TASK gives H_i near the o-HfO2(100)/a-SiO2 interface (z = 1.5 Å into a-SiO2 (z = 0 at interface 2), nearest bonded atoms 1 O at q = +1, 1 Hf and 1 Si at q = -1) (remark: one site in one model; the H stays a proton, with its electrons on the stack's own atoms; its depth differs with its charge; the same calculation in HSE06 missed its lab check) an effective correlation energy U_eff at charge state 0 of -4.23 eV.
B3LYP-D4/C-PCM gives the oxidation of the Ge-Ge bond in the GeH(GeH3)2-GeH3 cluster (a model for germanium) by H2O2 in the presence of NH3 in aqueous medium (1 mol dm⁻³ preassociated etchant, 3 further water molecules treated explicitly, oxidation in one elementary step) (remark: this method missed its lab check; ωB97M-V's barriers for Ge and SiGe are far above those from measured etch rates) a ΔG(lower → upper point) at T = 25 °C using the barrier-determining pair from ωB97M-V of 131.2 kJ/mol.
rev-vdW-DF2//r2SCAN+rVV10 gives the reaction O-H* + Cu(acac)2 → O-Cu(acac)* + Hacac (first ligand exchange) on hydroxylated monoclinic HfO2(-111), with 2.3 terminal OH and 2.3 bridging OH per nm² (1.31 nm² cell) (remark: r2SCAN+rVV10 missed its lab check on barriers; a higher saddle may lie on the way; a lower path may exist) an energetic span of the reaction path, desorption included (largest rise from any state to a later one) of 1.68 eV.
r2SCAN meta-GGA predicts that an O atom (bonded to 2 In, 1 Ga and 1 Zn; to 3 In and 1 Zn without the defect; 3.62 Å from the defect) at interstitial H (charge +1; as a hydroxyl; nearest metals Ga at 2.4 Å, In at 2.6 Å, Zn at 2.9 Å, In at 3.1 Å and In at 3.2 Å) in amorphous In-Ga-Zn-O (In:Ga:Zn = 5:1:6) (remark: such values missed their lab check; a learned potential made the glass) has a ¹⁷O QCC (C_Q) of 2.53 MHz and an electric-field-gradient (EFG) asymmetry η of 0.85.
r2SCAN meta-GGA predicts that Zr_i in monoclinic ZrO2 (space group P21/c, monoclinic) (spin magnetic moments of 0 and 1 μB in charge states +2 and +1, respectively) has a generalized coordinate change ΔQ, charge states +2/+1 of 1.97 amu^½ Å and a maximum displacement of any atom between the q = +2 and q = +1 geometries of 0.12 angstrom.
r2SCAN ΔSCF on r2SCAN+rVV10 geometries gives an O atom (bonded to N of the surface) of reacted O3 (split into OH (with H from the slab, on Si), O (on Si) and O (on N)) on β-Si3N4(0001) with 6.0 Si-H and 6.0 NH per nm² (surface concentration Γ = 0.67 nm⁻²) (remark: its lab check passed, but had no case like this; other products may be lower; less sure, as electrons probably drifted into a level that the hole pulls down) an O 1s BE (vs. E_vac of the adsorbate-free surface, one-point calibration to experiment) of 536.76 eV.
r2SCAN meta-GGA predicts that amorphous indium gallium zinc oxide (In:Ga:Zn = 1:1:2 in atomic ratio) with interstitial oxygen (site hosting a peroxide anion at net defect charge 0, cation–O distances 1.93 Å (Ga) and 2.04 Å (Zn) for one atom, 1.89 Å (Ga) and 1.97 Å (Zn) for the other) (remark: a learned potential made the glass; not checked against measurements, and a related check on crystals missed; a single hole may be bound too weakly; one site in one model; includes a lasting rearrangement of the glass; the holes would rather be in the valence band) has a U_eff of 0.63 eV.
RPBE gives a Si dangling bond (backed by two Si and one O) near the interface of SiO2 on Si(001) (1.2 Å into the Si from interface 1, total charge 0, reaction: Si-H → bare Si + H on a nearby anion) (remark: one path at one site in one model; the products have a lower arrangement; the same calculation in HSE06 missed its lab check) a reverse reaction barrier of 0.16 eV and a reaction energy of 2.45 eV.
r2SCAN+rVV10 predicts that a loss peak (mostly the Si-H stretch of SiH bonded to three Mo) in the infrared difference spectrum (after less before, reacting groups only, field normal to the surface, 20 cm-1 line width) of the step Cl* + SiH3* → SiH3Cl (earlier: SiH3Cl dissociates at its bond to Cl) on clean Mo(110) (supercell cross-section 1.1 nm²) (remark: not checked against measurements; the product may have lower forms) has a magnitude of the negative IR difference peak per cell, as the intensity of one line of equal height of 32 km/mol.
r2SCAN meta-GGA predicts that interstitial In near the interface in model 2 of a-SiO2 on a-InGaZnO4 (depth of 0.6 Å in amorphous SiO2 from interface 1, 6 O neighbor(s) in charge state +3, 6 O neighbor(s) in charge state +1) (remark: one site in one model; one charge is only metastable; includes a wider rearrangement of the stack; not converged with the cell's size; the same calculation in HSE06 missed its lab check) has an Et − Ev (+3/+2), a-InGaZnO4 of 2.28 eV and an Et − Ev (+3/+1), a-InGaZnO4 of 1.61 eV.
r2SCAN ΔSCF on r2SCAN+rVV10 geometries gives a surface Cu atom (bonded to 9 Cu, and to Al of the adsorbate; level with the adsorbate-free surface's top heavy atom; one of 2 alike) beside the adsorbed product of the step AlMe2(OiPr) → AlMe(OiPr)* + Me* on clean Cu(111) (surface concentration Γ = 1.14 nm⁻²) (remark: its lab check passed, but had no case like this; the product may have lower forms) a Cu 2p3/2 BE (vs. EF, one-point calibration to experiment) of 932.95 eV, a Cu 2p3/2 relative binding energy (substrate line set to zero) of 0.14 eV, a Cu 2p3/2 BE shift from the substrate line (initial-state part only) of 0.16 eV and a Cu 2p3/2 core-level shift from the substrate line (final-state part only) of -0.02 eV.
LAK on r2SCAN geometries predicts that an In atom (bonded to 6 O; to 5 O without the defect; 3.14 Å from the defect) at an O vacancy (charge +2; the missing O was bonded to 3 In; nearest metals In at 2.2 Å, In at 2.5 Å, In at 3.1 Å, Ga at 3.5 Å and In at 3.5 Å) in amorphous In-Ga-Zn oxide (In:Ga:Zn = 3:1:1) (remark: such values missed their lab check, which had only other elements; a learned potential made the glass) has a ¹¹⁵In quadrupolar coupling constant C_Q of 280 MHz.
DD-PBE0 on HSE06 geometries predicts that Ge on Si's site next to Zr on Si's site in α-quartz SiO2 (space group P3221) (charge -1, spin 1/2, about C1 symmetry, nucleus: O with 1 Si at 1.61 Å, 1 Ge at 1.95 Å and 1 Zr at 2.57 Å, 1.95 Å from the atom with the most spin) (remark: a lower, rearranged state exists) has an isotropic ¹⁷O hyperfine constant A_iso of -139 MHz, an anisotropic ¹⁷O hyperfine coupling constant b (A∥ = a + 2b) of -24.3 MHz, a ¹⁷O quadrupolar coupling constant CQ of 3.96 MHz and a Voronoi spin population of the atom of 0.153 electrons.
r2SCAN+rVV10 gives the Ru(EtCp)2 + clean Al(111) adsorption system (0.91 intact molecules per nm²) a ΔΦ_ads of -0.36 eV.
TASK predicts that F on N's site with added H near the interface of Si3N4 on the polar faces of GaN (in the GaN, 1.2 Å away from interface 1 with Si3N4, gallium face (0001)) (remark: one site in one model; a metastable level in HSE06; its depth differs with its charge; the same calculation in HSE06 missed its lab check) has a (+3/+2) charge transition level above the VBM of GaN of 2.08 eV and a (+2/+1) charge transition level above the VBM of GaN of 1.23 eV.
PBEsol on HSE06 geometries gives Ti_Ga in GaP (charge 0, spin 1/2, about D2 symmetry, nucleus: P with 4 Ga at 2.36 Å, 5.96 Å from the atom with the most spin, mean of 4 alike) (remark: another electronic state than HSE06's; the isotropic part lacks core polarization; in a test radical the isotropic part was over 25% off the all-electron value) an isotropic hfcc a(³¹P) of 5.44 MHz and a ³¹P anisotropic hyperfine coupling constant b (A∥ = a + 2b) of 0.45 MHz.